compound	space group	case	method	remark	result
TiBr4(ads) → TiBr3(ads) + Br(ads) on Al-terminated Al3Ti(110), CH3-precovered at 7.1 nm⁻²	-	slab cell with a surface area of 1.4 nm²	r2SCAN+rVV10//rev-vdW-DF2	the same calculation in rev-vdW-DF2 missed its lab check on clean surfaces' barriers; an adsorbed state may be short-lived; the layer has a lower arrangement that the search missed; the search may have missed a lower arrangement of the layer; the layer is metastable; getting through the layer probably has a higher barrier	activation barrier from the adsorbed reactant 1.01 eV
amorphous Al2O3 on amorphous In3GaZn2O8	-	O atom (bonded to 3 Al at 1.79 to 1.82 Å; 5.3 Å into the amorphous Al2O3 from the interface) in a stack	r2SCAN ΔSCF on HSE06 geometries	atoms' shifts narrowly missed their lab check; one small model of the interface	core-level O 1s binding-energy shift (relative to the mean line inside the amorphous Al2O3) 0.04 eV
amorphous indium gallium oxide with an atomic In:Ga ratio of 1:5	-	Ga atom (bonded to 4 O and 1 H; to 4 O without the defect; 1.94 Å from the defect) at an O vacancy with one H 4.1 Å away (charge +1; as H on metal; the missing O was bonded to 3 Ga; the metals nearest to the vacant site are Ga at 2.2 Å, Ga at 2.6 Å, Ga at 2.9 Å, Ga at 3.1 Å and Ga at 3.1 Å)	DFT (r2SCAN)	not checked against measurements; a learned potential made the glass; without the cell's charged background, about 0.2 eV higher per unit of positive charge; with the core hole its sign may differ	initial-state Ga 1s binding-energy shift (relative to its element's mean in the defect-free film) 0.28 eV; initial-state Ga 1s binding-energy shift (relative to the same atom without the defect) -0.11 eV
monoclinic ZrO2	P21/c	Sr on Zr's site, charge -1, spin 1/2, about C1 symmetry, nucleus: Zr with 7 O at 1.98 to 2.34 Å, 2.11 Å from the atom with the most spin	r2SCAN on HSE06 geometries	this charge is never the stable one; the isotropic part is numerically unsure by about 3 MHz; the isotropic part lacks core polarization; in a test radical the isotropic part was over 25% off the all-electron value	isotropic ⁹¹Zr hyperfine coupling a 11.4 MHz
hexagonal La2O3	-	defect pair of Si on the La site and a H interstitial, charge +2, atom: Si with 4 O at 1.65 to 1.67 Å, part of the defect	HSE06 ΔSCF on r2SCAN geometries	such values missed their lab check; the frozen core may make Si's shifts 10 to 20% too large	core-level Si 2p binding-energy shift (relative to Si on La's site at charge +1) 0.11 eV
single manganese adatom on gold (111) subjected to 1.5% in-plane biaxial compression	-	-	transition-state theory on r2SCAN+rVV10	not checked against measurements; only a scale, as the barrier is under 3 kT	rate per path of hopping in the easiest direction (25 °C) 1.4e+11 s⁻¹; rate per path of hopping in the easiest direction (100 °C) 2.5e+11 s⁻¹; rate per path of hopping in the easiest direction (250 °C) 4.7e+11 s⁻¹; rate per path of hopping in the easiest direction (400 °C) 6.7e+11 s⁻¹
Si2N2O	Cmc21	vacancy of O next to a vacancy of Si, in its lowest form at each charge	hybrid DFT (HSE06)	the spin is unsure; not checked against measurements	transition level above valence band (0/-1) 2.29 eV; pressure coefficient of the transition level's height above the valence band (0/-1) 23 meV/GPa; pressure coefficient of the transition level's depth below the conduction band (0/-1) 35 meV/GPa
a-Al2O3/a-InGaZn4O7 stack	-	O atom (bonded to 3 Zn at 1.88 to 2.00 Å and 1 Sn at 2.24 Å; bonded to the added Sn; 6.1 Å into the amorphous InGaZn4O7 from the other interface) at Sn on Zn's site with added H (charge +1; 6.2 Å into the amorphous InGaZn4O7 from the interface) in a stack	r2SCAN ΔSCF on HSE06 geometries	atoms' shifts narrowly missed their lab check; one small model of the interface; includes a wider rearrangement of the stack	core-level O 1s binding-energy shift (relative to the same atom without the defect) 0.21 eV
clean Mo(110)	-	band of the antisymmetric C-H stretch of CH3 bonded to three Mo (the higher in wavenumber of 2 such; one mode per cell) at the reacting site before the step Me* + H* → CH4 (earlier: CH4 dissociates at a bond to H), 1.1 nm² per periodic cell	DFT (PBEsol)	such values missed their lab check in r2SCAN+rVV10	harmonic wavenumber 2757 cm-1
Si(001) with an overlayer of Si4O5N2	-	Si atom (bonded to 1 F at 1.58 Å, 2 O at 1.64 to 1.66 Å and 1 N at 1.76 Å; bonded to the added F; 2.4 Å into the amorphous Si4O5N2 from the interface) at an O vacancy with added F (charge -1; 2.1 Å into the amorphous Si4O5N2 from the interface) in a stack	HSE06 ΔSCF	atoms' shifts narrowly missed their lab check; one small model of the interface; the frozen core made Si's shifts 12% too large in test molecules; includes this model's interface dipole	core-level Si 2p binding-energy shift (relative to the mean line inside the Si without the defect) 3.88 eV
amorphous Si40O70 (SiOₓ, x = 1.75)	-	reaction Si-Si + NH3 → Si-NH2 + H-Si of one molecule with one Si-Si bond, at a 2.31 Å bond chosen as representative, where the Si under attack is bound to 3 O and 1 Si and the departing Si to 3 O and 1 Si, the latter's back bonds at 104°, 112° and 113° to the bond	r2SCAN+rVV10	this method missed its lab check on reaction energies; the glass is a bond-switching model	free energy of reaction (each gas at 1 bar, 25 °C) 0.96 eV; free energy of reaction (each gas at 1 bar, 400 °C) 1.60 eV; free energy of reaction (each gas at 1 bar, 900 °C) 2.41 eV
C	Fd-3m	defect pair of substitutional Ge and a H interstitial, charge +1, C1 symmetry, local vibrational mode: the highest of 2, an asymmetric C-H-C stretch	HSE06 at r2SCAN's lattice	rough, as the stretch pulls hard on its neighbours	harmonic wavenumber (96-site cell, one k-point) 2982 cm-1
added chlorine atom in amorphous Ru72B28	-	in one cell, at the most stable site, with nearby atoms Ru 2.32, Ru 2.40, Ru 2.41, Ru 2.49, Ru 2.91, Ru 2.92, Ru 2.93 Å away, without zero-point energy	PBEsol on rescaled r2SCAN geometries	not checked against measurements; a site's energy may be too low, if the glass itself settled; a cell of the glass isn't fully settled; a most stable site has a host atom moved to another place, and a lower one may have been missed; a learned potential made the glass	solution energy at the most stable site (per atom, from Cl2 gas) 1.75 eV
Al3O3N in the amorphous state	-	reaction Al-O + HCl → Al-Cl + H-O of one molecule with one Al-O bond, at one 1.95 Å bond picked for a low transition state, with the attacked Al bonded to 4 O and 1 N, and the leaving O to 3 Al at angles of 109° and 138° to the bond, in the product	r2SCAN+rVV10	a learned potential made the glass; other bonds change too; the molecule falls apart with no barrier	Bader charge of the attacked Al 2.48 e; Bader charge of the leaving O -1.54 e; Bader charge of the molecule's Cl -0.82 e; Bader charge of the transferred H 0.64 e
amorphous indium zinc oxide with an atomic In:Zn ratio of 1:2	-	O atom (of a hydroxyl; neighbours Zn at 2.00 Å (which has 5 O), In at 2.15 Å (5 O); H at 0.987 Å; 0.99 Å from the defect) at an O vacancy holding two H (charge +2; as one H on metal and a hydroxyl; the missing O was bonded to 2 In and 1 Zn; nearest metals Zn at 1.9 Å, In at 2.0 Å, In at 2.0 Å, In at 3.2 Å and Zn at 3.9 Å)	DFT (r2SCAN)	not checked against measurements; a learned potential made the glass; without the cell's charged background, about 0.2 eV higher per unit of positive charge; with the core hole its sign may differ	initial-state O 1s binding-energy shift (relative to its element's mean in the defect-free film) 0.16 eV; initial-state O 1s binding-energy shift (relative to the same atom without the defect) 0.29 eV
slab model of the orthorhombic Pca21 ZrO2 (001) surface (free-standing, 6 cation layers)	-	polar axis [001], (1×2) surface cell of 53 Å² with 2 × (OH⁻ adsorbed on the P+ surface, H⁺ on the P− surface) and 2 La_Zr + 1 V_O, dopants at the slab center	r2SCAN+rVV10	not checked against measurements; the doped film is only metastable	mean change on doping in the bond vectors of cation layer 1 (counted from the polarization's positive face) 0.04 Å; mean change on doping in the bond vectors of cation layer 2 (counted from the polarization's positive face) 0.06 Å; mean change on doping in the bond vectors of cation layer 3 (counted from the polarization's positive face) 0.21 Å; mean change on doping in the bond vectors of cation layer 4 (counted from the polarization's positive face) 0.45 Å; mean change on doping in the bond vectors of cation layer 5 (counted from the polarization's positive face) 0.55 Å; mean change on doping in the bond vectors of cation layer 6 (counted from the polarization's positive face) 0.50 Å